Simulation summary

| formula | system | method | remark | result |
|---|---|---|---|---|
| thermal ALD of Rh on Rh(111) from Rh(EtCp)(cod), then N2H4 | doses: 10 Pa for 2 s then 100 Pa for 10 s, with 5 s purges, cod: 1,5-cyclooctadiene | a mean-field microkinetic model on optB88-vdW//rev-vdW-DF2 (worse than guessing on published processes) | this model missed its lab check; the model has no sink for the precursor's carbon, so any that stays limits growth; self-limited growth | net areal density of Rh atoms added per cycle at 400 °C 1.3 atoms/nm² |
| thermal ALD of RhSi on Si-terminated MnP-type RhSi(011) (axes b < a < c) from Rh(acac)3, then SiH3CH3 | doses: 10 Pa for 2 s then 100 Pa for 10 s, with 5 s purges, acac: acetylacetonate | a mean-field microkinetic model on rev-vdW-DF2 (worse than guessing on published processes) | this model missed its lab check; growth from the precursor alone may be false; the model has no sink for the precursor's carbon, so any that stays limits growth; self-limited growth, with solid SiO2 favoured | net areal density of Rh atoms added per cycle at 300 °C 0.32 atoms/nm²; net areal density of Si atoms added per cycle at 300 °C 0.43 atoms/nm² |